DFT results

With rev-vdW-DF2, we obtain for adsorbed SiH<sub>2</sub>I on tetragonal MoSi<sub>2</sub>(112) (Si termination, 6.5 Br/nm² preadsorbed) (A = 1.24 nm²) (remark: the surface itself rearranges; the layer has a lower arrangement that the search missed) a nearest-neighbour distance from adsorbate Si to surface Si of 2.41 Å, a max. Si-H bond length (adsorbate) of 1.49 Å and a d_Si–I of the adsorbed species of 2.48 Å.
With rev-vdW-DF2, we obtain for SiHCl2 adsorbed on Si-terminated CoSi2(111) precovered with 3.4 acac per nm² (1.49 nm² cell, acac: acetylacetonate) (remark: the surface itself rearranges; the layer has a lower arrangement that the search missed) a nearest-neighbour distance from adsorbate Si to surface Si of 2.33 Å, a max. Cl-Si bond length (adsorbate) of 2.15 Å and a d_Si–H of the adsorbed species of 1.46 Å.